With GAM, we obtain for CsRbTlInTe2 (Pm) a ΔE_f of -0.54 eV per atom.

Calculations on Cs2RbMg3H9 (R-3m) with DFT-LDA yield a ΔE_f of -0.39 eV per atom.

With r2SCAN meta-GGA, we obtain for Hf2CN4 (P-3m1) (-2% uniaxial strain along [0001]) a volume of 12.1 Å^3/atom.

Calculations on ordered GaP0.8Sb0.2 (Cm) with DFT-LDA (remark: doubtful) yield a hole conductivity effective mass (directional harmonic mean) of 0.167 m_0.

With r2SCAN+D3(BJ), we obtain for PtPdSe4 (C2/m) (-1.5% biaxial strain in the (100) plane) a d_max from Pt to its first coordination shell of 2.506 angstrom and an out-of-plane strain ε_⊥ for the (100) orientation of 2.732 %.

Calculations on AlSe (Pnnm) with DFT-LDA yield a volume of 25.3 Å^3/atom.

Calculations on Ag2ZnTiS3Te (Cm) with r2SCAN meta-GGA yield a volume of 23.6 Å^3/atom.

With SOGGA, we obtain for LuTi2InC (P4/mmm) (in the ScTi2InC lattice) a density of states within about 0.2 eV of the Fermi energy of 0.621 states/eV per atom.

Calculations on BaSrTa2O6 (P4/mmm) (+2.4% shear strain between [001] and [110]) with DFT (PBEsol) yield a density of states within about 0.2 eV of the Fermi energy of 0.237 states/eV per atom, an E_strain of 1.354 meV/atom and a shear stress τ of 1.421 GPa.

With PET-MAD-S 1.6 (machine-learned potential), we obtain for CsPH2 (Imm2) a volume of 26.4 Å^3/atom.

With HSE06 hybrid DFT, we obtain for Ba2PdH4 (I4/mmm) a calculated E_gap of 2.08 eV.

Calculations on HfTi2PtS8 (C2/m) with vdW-DF-cx (remark: doubtful: it includes the strain energy of another functional's geometry) yield a ΔE_f of -1.21 eV per atom.